Computed values

[DFT (r2SCAN)] GdMg3Ni8 in R3m, rhombohedral: modulus of rigidity = 63 GPa, Young's modulus E = 162 GPa
[DFT (r2SCAN)] ZrTiAg in P4/nmm, tetragonal: modulus of rigidity = 41 GPa, Young's modulus E = 109 GPa
[DFT (r2SCAN)] Pt2InSn2 in P63/mmc, hexagonal: modulus of rigidity = 39 GPa, Young's modulus E = 105 GPa
[DFT (r2SCAN)] La3Mg3Ni2 in C2/m, monoclinic: modulus of rigidity = 21 GPa, Young's modulus E = 54 GPa
[r2SCAN+rVV10] Zn2Ge2SbP3 in C2: modulus of rigidity = 48 GPa, Young's modulus E = 118 GPa
[DFT (r2SCAN)] D019 Ti3Ga in P63/mmc: modulus of rigidity = 59 GPa, Young's modulus E = 154 GPa
[DFT-PBEsol] NbS (niobium monosulfide) in P-6m2, hexagonal: modulus of rigidity = 108 GPa, Young's modulus E = 275 GPa
[DFT (r2SCAN)] CrMnB2 in Amm2, orthorhombic: modulus of rigidity = 214 GPa, Young's modulus E = 504 GPa
[DFT (r2SCAN)] SrCaN2 in C2/m, monoclinic: modulus of rigidity = 33 GPa, Young's modulus E = 83 GPa
[r2SCAN+D4] MoTeSe in Pnma, orthorhombic: modulus of rigidity = 28 GPa, Young's modulus E = 68 GPa
[DFT (r2SCAN)] delafossite AgScO2: modulus of rigidity = 40 GPa, Young's modulus E = 109 GPa
[DFT (r2SCAN)] La2Ag5Al5 in Pmmm, orthorhombic: modulus of rigidity = 51 GPa, Young's modulus E = 130 GPa
[DFT (r2SCAN)] In2SnS4 in C2/m, monoclinic: modulus of rigidity = 24 GPa, Young's modulus E = 63 GPa
[DFT (r2SCAN)] Ba3Pt2Zn2As4 in C2/m, monoclinic: modulus of rigidity = 25 GPa, Young's modulus E = 63 GPa
[r2SCAN+rVV10] KZr2Te4 in R-3m, rhombohedral: modulus of rigidity = 22 GPa, Young's modulus E = 55 GPa
[DFT (r2SCAN)] V2AlB6 in P6/mmm, hexagonal: modulus of rigidity = 192 GPa, Young's modulus E = 458 GPa